Calculated properties

B3LYP-D4/C-PCM predicts that the transition state in the aqueous cleavage of the Zr-N bond of Zr(OH)3-NHZr(OH)3 (a cluster model of the oxidised surface of a nitride of Zr) by acid hydrolysis with H3O⁺ (3 further explicit waters, etchant at 1 mol/L, hydrolysis; at this point: Zr-N breaks) has a Zr-N distance (bond to the leaving group) of 3.515 Å and a magnitude of the imaginary frequency of 83 cm-1.